Simulation summary

r²SCAN+rVV10 gives the (0001) surface of Ga2AlS4 (P-3m1) an electron affinity at the semilocal level of 5.65 eV.
r2SCAN gives the (210) Sr2BN2F surface (Pnma, orthorhombic) an ionization potential (IP) of 3.53 eV.